Simulation summary

## triclinic In2NbO3 [No. 1]
r²SCAN results
net moment: 0.00 μB per atom

## monoclinic SrIr2O5 [No. 6]
r²SCAN results
remark: the magnetic order is undecided
net moment: 0.05 μB per atom

## tetragonal KSrNbVO6 [No. 98]
r²SCAN results
remark: the magnetic order is undecided
net moment: 0.10 μB per atom

## hexagonal La3Rh2Pt [No. 194]
r²SCAN results
net moment: 0.00 μB per atom

## rhombohedral PtGeO3 [No. 166]
r²SCAN results
net moment: 0.00 μB per atom

## orthorhombic Ag2ZrGa [No. 51]
r²SCAN results
net moment: 0.00 μB per atom

## ScGaN2 [R-3m]
r²SCAN results
net moment: 0.00 μB per atom

## monoclinic VCrGe2 [No. 14]
r²SCAN results
net moment: 0.00 μB per atom

## triclinic YNbPd2Se5 [No. 1]
r²SCAN+rVV10 results
net moment: 0.00 μB per atom

## orthorhombic Hf2Se3 [No. 70]
r²SCAN results
net moment: 0.00 μB per atom

## rhombohedral Sn3Sb2 [No. 166]
r²SCAN+rVV10 results
net moment: 0.00 μB per atom

## monoclinic Ca2MnRuO6 [No. 14]
r²SCAN results
net moment: 0.10 μB per atom

## tetragonal InZrN [No. 115]
r²SCAN results
net moment: 0.00 μB per atom

## trigonal Pt2TcO6 [No. 162]
r²SCAN results
net moment: 0.00 μB per atom

## Pt2TiGe [Pnma]
r²SCAN results
net moment: 0.00 μB per atom

## cubic Re3Al [No. 223]
GGA-PBEsol results
net moment: 0.00 μB per atom

## tetragonal BaTi5Al3 [No. 123]
r²SCAN results
remark: the magnetic order is undecided
net moment: 0.00 μB per atom

## monoclinic FeNbO2F4 [No. 4]
r²SCAN+U+rVV10 results
net moment: 0.00 μB per atom

## orthorhombic CuNbO4 [No. 74]
r²SCAN results
net moment: 0.00 μB per atom

## MgCo2O3 [Cmcm]
r²SCAN+U results
net moment: 0.00 μB per atom

## tetragonal SrLaFeTiSiN3 [No. 129]
GGA-PBEsol results
remark: the magnetic order is undecided
net moment: 0.12 μB per atom

## triclinic NiSi2O5 [No. 1]
r²SCAN+U results
remark: the magnetic order is undecided
net moment: 0.25 μB per atom

## monoclinic NiAlTaO6 [No. 13]
r²SCAN+U results
net moment: 0.00 μB per atom

## MoB4 [P63/mmc]
r²SCAN results
net moment: 0.00 μB per atom